First-principles data

According to r²SCAN, intermetallic ScTiAl4 (space group F-43m, no. 216) has a formation enthalpy of -0.45 eV atom⁻¹.
At the r²SCAN level, the lithium tantalum cobalt hydride LiTaCo2H6 (space group P4/mmm, no. 123) shows a formation enthalpy of -0.07 eV atom⁻¹.
According to r2SCAN+rVV10, intermetallic KAuSn2 (space group I-42m, no. 121) has a formation enthalpy of -0.23 eV atom⁻¹.
According to r²SCAN, the titanium niobium oxide Ti2NbO3 (space group P-62m, no. 189) has a formation enthalpy of -2.50 eV atom⁻¹.
According to HSE, the lithium strontium arsenide Li4SrAs2 (space group R-3m, no. 166) has a formation enthalpy of -0.96 eV atom⁻¹.
According to r2SCAN+rVV10, KSrMgF5 (space group P4/nmm) has a formation enthalpy of -3.81 eV atom⁻¹.
According to r²SCAN, the cadmium palladium oxide CdPdO3 (space group R-3, no. 148) has a formation enthalpy of -0.81 eV atom⁻¹.
At the r²SCAN level, the potassium titanium phosphide K2TiP2 (space group Ibam, no. 72) shows a formation enthalpy of -0.83 eV atom⁻¹.
At the r²SCAN level, intermetallic Y3Pt2CuAl3 (space group P-62m, no. 189) (spin-restricted) shows a formation enthalpy of -0.96 eV atom⁻¹.
At the r2SCAN+D4 level, RhO2H (space group Pnnm) shows a formation enthalpy of -1.04 eV atom⁻¹.
At the r2SCAN+rVV10 level, MnN2O2Cl4 (space group C2/m, no. 12) shows a formation enthalpy of -0.62 eV atom⁻¹.
At the rev-vdW-DF2 level, MgGa2Se4 (magnesium gallium selenide) (space group I-4, no. 82) shows a formation enthalpy of -0.78 eV atom⁻¹.
At the HSE06+D3 level, TlOCl (thallium oxychloride) (space group Pmmn, no. 59) shows a formation enthalpy of -0.74 eV atom⁻¹.
At the r²SCAN level, the lithium zinc nitride LiZn4N3 (space group Cm, no. 8) shows a formation enthalpy of -0.13 eV atom⁻¹.
According to GGA-PBE, LaIrAl2As (space group I4mm) has a formation enthalpy of -0.95 eV atom⁻¹.
At the r²SCAN level, BaSrSn (space group Pnma) shows a formation enthalpy of -0.79 eV atom⁻¹.